Calculated properties

crystal	symmetry	system	theory	remark	result
ScPd2AgGa2	P-3m1, no. 164	(10-10) face, film thickness 7.6 Å	DFT (LDA)	doubtful: it includes the strain energy of another functional's geometry	surface energy 1.8 J/m²
Mg2B	C2/m, no. 12	(100) face, film thickness 10.8 Å	DFT-PBEsol	-	density of states within about 0.2 eV of the Fermi level 0.304 states/eV per atom
RbBeI3	C2/m, no. 12	Se_I defect (3-fold site), sublattice concentration 1/18	PET-OMat-S (machine-learned potential)	-	substitution energy 1.1 eV
HfZr2TiS8	Pm	sheet, 2 layers	HISS	-	calculated band gap 1.9 eV
Ir8Rh	I4/mmm, no. 139	(100) face, film thickness 12.2 Å	DFT-r2SCAN	-	surface energy 3.2 J/m²
BeHgGeSe4	I-4	neutral Ge vacancy, 35-atom cell, from the pure elements	DFT-r2SCAN	-	formation energy 4.6 eV
Hf3Ta2S5Se5	P3m1	neutral Hf vacancy (next to 3 S and 3 Se), 45-atom cell	OFR2	-	density of states within about 0.4 eV of the Fermi level 0.372 states/eV per atom
Sc5TiAs6	C2/m, no. 12	-	DFT-PBEsol	-	formation energy -1.3 eV per atom
WB (tungsten monoboride)	C2/c, no. 15	In_W defect, sublattice concentration 1/14	DFT-PBEsol	-	substitution energy 4.0 eV
Zr2O	Pnnm, no. 58	-	DFT (LDA)	-	calculated band gap 0.0 eV
Ca5S4Se	C2/m, no. 12	-	MACE-MPA-0+D3(BJ) (machine-learned potential)	-	lowest optical phonon at the zone centre (negative if imaginary) 97.27 cm⁻¹
KZnB3O6	P-1, no. 2	V_O^{0} defect (site 6 of 6), 44-atom host supercell	DFT-HSE06	-	mean outward shift of the defect site's first shell of neighbours -0.236 Å; largest shift of a host atom 0.499 Å
AgCu2SbTe4	I-42m, no. 121	-	DFT-r2SCAN	-	lattice constant a 6.220 Å; lattice constant c 12.22 Å
ScAl2	P6_3/mmc, no. 194	(10-10) face, film thickness 9.2 Å	DFT-PBEsol	-	density of states within about 0.2 eV of the Fermi level 0.809 states/eV per atom
Hf3Pt2Se10	C2/m, no. 12	2D slab, 2-layer slab	GAM	-	electron affinity 4.5 eV
NbW2Ge2Si4	I4mm, no. 107	(110) face, film thickness 6.9 Å	DFT-HSE06	-	calculated band gap 0.0 eV
CsRb2BiF6	R3, no. 146	H_i^{0} defect, 40-atom host supercell	optB86b-vdW	doubtful	net spin moment of the cell 0.004 μB; largest spin moment on one atom 0.001 μB
In4S2Se3Te	-	V_Se^{0} defect (site 2 of 3) in a sheet, 20-atom host supercell	HISS+SOC	doubtful	ionization potential 6.7 eV
Y4Rh2Au	R-3m, no. 166	(10-11) face, film thickness 8.2 Å	DFT-PBEsol	-	surface energy 1.1 J/m²
Ir4Pt2AlCo5	I4/mmm, no. 139	-	DFT-PBEsol	doubtful	density of states within about 0.4 eV of the Fermi level 1.203 states/eV per atom; spin polarisation near the Fermi level -6.91 %; shear modulus (Hill average) 137.5 GPa; Young's modulus (Hill average) 351.3 GPa; highest zone-centre vibration of the computed cell 349.1 cm⁻¹; largest spin moment on one atom 1.620 μB
CaCu2AlS4	I-42m, no. 121	Ga_Al defect, sublattice concentration 1/4	DFT-PBEsol	-	substitution energy 0.9 eV
Nb2V2S5Te3	Pm, no. 6	-	HSE06+D3(BJ)	-	net magnetic moment 0.3 μB per atom
TaNbW2Ru4Co8	I4mm	-	rMS-RPBEl	doubtful: it includes the strain energy of another functional's geometry	energy of mixing from TaWRu2Co4 and NbWRu2Co4 in the P4mm structure 0.041 meV/atom
Zr2ZnIn	-	slab model of the (100) surface, approximately 11 Å in thickness, {110}-oriented with respect to the parent tetragonal axes	HSE03	-	calculated band gap 0.0 eV
Au5Zn4Al	P4/mmm, no. 123	(110) face, film thickness 4.5 Å	DFT-PBEsol	-	density of states within about 0.2 eV of the Fermi level 0.349 states/eV per atom
MgCd4Se5	Cm, no. 8	(010) face, film thickness 8.6 Å	HSE12s	-	calculated smallest direct gap 2.538 eV
K2TlBr3	Immm, no. 71	(001) face, film thickness 13.9 Å	HSE12	-	ionization potential 5.8 eV
NbMo2Se6	-	Nb_Mo^{0} defect (site 2 of 2) in a sheet, 27-atom host supercell	r2SCAN+D3(BJ)	doubtful: the moment doesn't fit the electron count, so bands are partly filled on this k-mesh	net spin moment of the cell 3.75 μB; largest spin moment on one atom 0.410 μB
Cd6Zn2SSe7	P3m1, no. 156	Zn_Cd^{0} defect (site 3 of 6), 48-atom supercell, elemental reference states	DFT (LDA)	doubtful: it includes the strain energy of another functional's geometry	formation energy 0.0 eV
BaSr	I4_1/amd, no. 141	(110) face, film thickness 10.1 Å	DFT-HSE06	-	density of states within about 0.2 eV of the Fermi level 0.883 states/eV per atom
ScTiHf2Pd12	I4/mmm, no. 139	-	DFT-PBEsol	-	volume 15 Å³ per atom
Rb4CuSi2O7	P-1, no. 2	V_O^{0} defect (site 4 of 4), 28-atom host supercell	DFT-r2SCAN	doubtful	calculated widest gap near the Fermi level 1.021 eV